PBEsol on HSE06 geometries run on ZnO, vacancy–Ag defect pair (v(Zn)–Ag(Zn)), charge 0, spin 1/2, about Cs symmetry, nucleus: Zn with 4 O at 1.94 to 2.01 Å, 2.01 Å from the atom with the most spin (remark: not a gapped ground state in this method) finished: ⁶⁷Zn quadrupolar coupling constant CQ = 12.8 MHz, atomic spin population (Voronoi partitioning) = 0.011 electrons